First-principles data

α-alumina, C–vacancy defect pair (C_{Al}–V_{Al}), charge +3, spin 5/2, about C1 symmetry, nucleus: O with 4 Al at 1.87 to 1.98 Å, 4.9 Å from the atom with the most spin, mean of 2 alike / DD-PBE0 on HSE06 geometries / ¹⁷O A_iso: -6.07 MHz / b(¹⁷O) in A∥ = a + 2b: -4.56 MHz / electric quadrupole interaction constant eQV_zz/h of O-17: 3.13 MHz / atomic spin population (Voronoi partitioning): 0.129 electrons
N at the Σ13 (431)[-111] symmetric tilt grain boundary in bcc Mo, one solute atom per 1.01 nm² / r²SCAN (remark: not checked against measurements) / segregation energy of the interstitial solute to the free surface, referenced to an interstitial site in bulk Mo, most favourable site on either fracture surface (negative favours segregation): -2.60 eV
orthorhombic hafnium oxide (HfO2) (space group Pca21), Ti incorporated on the Hf sublattice (Ti_{Hf}), in its lowest form at each charge / HSE (remark: not checked against measurements) / relaxation volume in charge state -1 with the Fermi level at the valence band maximum: -1.1 Å3 / relaxation volume in charge state -1 with the Fermi level at the conduction band minimum: -2.5 Å3
gas-phase dissociative ionization e⁻ + MoCpMe(CO) → MoCpMe⁺ + CO + 2 e⁻ / PBE0-D3(BJ)//ωB97X-D3(BJ) (remark: not checked against measurements; a ground state's spin is unsure) / 0 K thermochemical limit for the reaction: 7.81 eV
C dangling bond (backed by three Si) near the interface of nitrided SiO2 on 4H-SiC(11-20), 0.8 Å into the 4H-SiC from interface 1 / HISS (remark: one site in one model; shallow levels aren't counted) / trap charge state in equilibrium with EF at Ev of 4H-SiC: 0.00 e / stable charge state at the CBM of 4H-SiC: -1 e
orthorhombic HZO (HfZrO4) (space group Cmmm), La incorporated on the Zr sublattice (La_{Zr}) / r²SCAN with HSE06 band edges (remark: a further charge may be stable; this method missed its lab check) / highest thermodynamically stable charge state: 0.00 e / lowest charge state that is stable: -1 e
amorphous phase of In-Ga-Zn-O with 2:1:1 cation stoichiometry, O atom (bonded to 1 In and 3 Zn; 3.19 Å from the defect) at an O vacancy (charge 0; the missing O was bonded to 1 In, 1 Ga and 2 Zn; nearest metals In at 1.5 Å, Ga at 1.8 Å, Zn at 1.8 Å, Zn at 2.8 Å and Ga at 3.7 Å) / LAK on r²SCAN geometries (remark: such values missed their lab check; a learned potential made the glass) / oxygen-17 quadrupolar coupling C_Q: 1.54 MHz
H-covered Ge(001)-2×1, with its top layer of Si, band of the Si-H stretch of SiH bonded to two Ge (one mode per cell) at the reacting site after the step H* + H* → H2(g) (with both atoms from the first of two neighbouring top atoms that aren't dimerised (SiH-H and SiH-H); each site atom also has an outer H), 2.6 nm² cell / rev-vdW-DF2 (remark: the product may have lower forms) / harmonic normal-mode frequency: 2078 1/cm
Ti(NH)I2* → Ti(NH)I* + I* on N/Ti-terminated TiN(100) / optB88-vdW//rev-vdW-DF2 (remark: the same calculation in rev-vdW-DF2 missed its lab check; no saddle was found on the path) / activation energy along the proposed path, from the adsorbed reactant: 0.83 eV
AlH(N(CH3)2)* on mixed Al/Ir-terminated IrAl(110) / rev-vdW-DF2 (remark: this method missed its lab check; a bond is so stretched that an adsorbate may be little more than its pieces) / formation energy relative to Al(s), CH4(g), NH3(g) and H2(g): -0.88 eV
dissociation of SiIOC(CH3)(CHC(CH3)(O))* into SiOC(CH3)(CHC(CH3)(O))* and I* on Ru/Si-terminated RuSi(110) (CsCl structure) / harmonic transition-state theory on RPBE//rev-vdW-DF2 / log10 of the forward rate coefficient in s⁻¹ at 200 °C: 3.5 / log10 of the forward rate coefficient in s⁻¹ at 300 °C: 4.9 / log10 of the forward rate coefficient in s⁻¹ at 400 °C: 5.9 / base-10 logarithm of the per-site reverse rate constant in s⁻¹ at 300 °C and unit coverages: 1.3
the gas-phase reaction CoF2 + SiH4 → CoHF + SiH3F / transition-state theory on CCSD(T)//PBE0-D3(BJ) (remark: not checked against measurements; the program warned about an electronic state; oxidative addition wasn't searched) / base-10 logarithm of the per-molecule reaction rate in s⁻¹ at 200 °C and p(co-reactant) = 100 Pa: 4.4 / base-10 logarithm of the per-molecule reaction rate in s⁻¹ at 300 °C and p(co-reactant) = 100 Pa: 4.3 / base-10 logarithm of the per-molecule reaction rate in s⁻¹ at 400 °C and p(co-reactant) = 100 Pa: 4.3
amorphous phase of In-Ga-Zn-O with 3:2:1 cation stoichiometry, O atom (bonded to 2 In, 1 Ga and 1 Zn; to 1 In, 1 Ga and 1 Zn without the defect; 2.70 Å from the defect) at interstitial H (charge -1; as H on metal; nearest metals In at 1.7 Å, In at 2.0 Å, Ga at 2.6 Å, Ga at 2.7 Å and Ga at 3.5 Å) / HSE06 on r²SCAN geometries (remark: such values missed their lab check; a learned potential made the glass; usually not the lowest form at this charge) / oxygen-17 quadrupolar coupling C_Q: -4.18 MHz
diamond cubic Si (space group Fd-3m), As on Si's site next to interstitial C, in its lowest form at each charge / DD-r²SCAN / lowest eigenvalue of the elastic dipole tensor in charge state 0 (positive for lattice expansion): -3.7 eV / intermediate principal elastic dipole component, charge 0 (sign convention: positive = expansive): 4.2 eV / largest principal value of the elastic dipole tensor in charge state 0 (positive for lattice expansion): 15.9 eV
appearance of F⁺ from gaseous RhF2(OH) under electron impact (co-products: RhF(OH) + 2 e⁻) / PBE0-D3(BJ)//ωB97X-D3(BJ) (remark: not checked against measurements) / 0 K thermochemical limit for the reaction: 20.39 eV
amorphous InGaZnO4 with 6.9 OH per nm², reaction O-H* + Ta(NtBu)(NEt2)3 → O-Ta(NtBu)(NEt2)2* + HNEt2 (first ligand exchange), 1.16 nm² cell / r²SCAN+rVV10 (remark: not checked against measurements; includes a rearrangement after desorption; one patch of a glass that a learned potential made) / ΔE_des of the gaseous product: -0.05 eV